Calculated properties

formula  symmetry  case  functional  remark  result
gas-phase dissociative electron attachment e⁻ + GaCl3(OMe2) → GaCl2(OMe2) + Cl⁻  -  -  ωB97M-V//ωB97X-D3(BJ)  not checked against measurements  thermochemical reaction threshold ΔE(0 K) 0.85 eV
amorphous Al₂O₃ surface with an OH density of 7.2 nm⁻²  -  isopropoxodimethylaluminium adsorbed on a full inhibitor layer of aniline (bound by aniline + OH* → C6H6N* + H2O; 4.5 per nm²), less one molecule per cell,, slab cell with a surface area of 1.11 nm²  rev-vdW-DF2//r2SCAN+rVV10  not checked against measurements; one patch of a glass that a learned potential made; the slab has a lower form  energy of molecular adsorption, with negative values meaning bound -0.82 eV
breakdown of CH₃CH already adsorbed on Al/Co-terminated CoAl(110) into CH₃* and CH*  -  -  optB88-vdW//rev-vdW-DF2  the same calculation in rev-vdW-DF2 missed its lab check  transition-state energy relative to the adsorbed reactant 1.13 eV
clean (111) surface of rhodium  -  O atom (in O3Ru; bonded to Ru, and to Rh of the surface; one of 2 alike) of reacted RuO4 (split into O3Ru (on Rh) and O (on Rh)), adsorbate coverage of 1.01 per nm²  RPBE ΔSCF on r2SCAN+rVV10 geometries  not checked against measurements; other products may be lower  O 1s binding energy plus the adsorbate-free surface's work function minus the 1s binding energy of O bonded to Ru in gaseous RuO₄ -4.46 eV
gaseous Ru(PF3)2⁻  -  doublet, anion of: bis(trifluorophosphine)ruthenium  ωB97X-D3(BJ)  -  net atomic charge of ruthenium in the Hirshfeld scheme -0.10 e; Hirshfeld charge on each trifluorophosphine ligand -0.45 e; Hirshfeld N_α − N_β for the Ru atom 1.00; Hirshfeld spin population on each trifluorophosphine ligand 0.00
MoC (molybdenum monocarbide)  P-6m2  Ru in solid solution, chemical potentials bounded by the elemental phases or spontaneous vacancy formation, competing compounds not considered  optB86b-vdW on r2SCAN geometries  not checked against measurements  equilibrium interstitial diffusion activation energy Q in the Mo-rich limit, measured from its lowest-energy site 9.04 eV; equilibrium interstitial diffusion activation energy Q in the C-rich limit, measured from its lowest-energy site 9.49 eV
gaseous TiCl3(OMe)⁻  -  doublet, anion of: trichloro(methoxo)titanium  ωB97X-D3(BJ)  -  vibrational zero-point energy 1.222 eV
wurtzite Al0.75Sc0.25N with Ca on 2.08% of the cation sites and Zr on 2.08% of the cation sites  -  stress-free, one quasi-random Al34Sc12ZrCaN48 cell  r2SCAN+rVV10  -  effective coordination number of Zr 4.0; mean interatomic distance from Zr to its bonded neighbors 2.075 angstrom; effective coordination number of N 3.8; mean interatomic distance from N to its bonded neighbors 1.937 angstrom